Computed values

formula; symmetry; system; theory; remark; result
AlN; -; As substituting for Al (AsAl), μ_tot(q = 0) = 0 μB, μ_tot(q = -1) = 1 μB; HISS; "one charge is never the lowest (negative U); such values missed their lab check"; FWHM at 0 K of the luminescence from hole capture by a centre of charge -1 0.57 eV
monoclinic HfO2; P21/c; N on O's site next to a vacancy of O, on the O site with 3 Hf neighbours at a mean 2.08 Å and the O site with 3 Hf neighbours at a mean 2.08 Å, net spin 1 μB at charge +2 and 0 μB at charge +1, in a metastable form at charge +1; HSE06; "one charge is never the lowest (negative U); the host also self-traps holes; such values missed their lab check"; FWHM at 0 K of the luminescence from hole capture by a centre of charge +1 0.52 eV
4H-CSi; -; defect pair of Sc substituting for Si and vanadium substituting for Si, both on k sites of Si, spin moment 1 μB in charge state -1 and 2 μB in charge state -2; HSE06; "the pair isn't bound at some charges; such values missed their lab check"; FWHM at 0 K of the luminescence from hole capture by a centre of charge -2 0.43 eV
hexagonal La₂O₃; -; C substituting for La (CLa), μ_tot(q = +1) = 0 μB, μ_tot(q = 0) = 1 μB; HSE06; "one charge is never the lowest (negative U); the host also self-traps holes; such values missed their lab check"; FWHM at 0 K of the luminescence from hole capture by a centre of charge 0 0.46 eV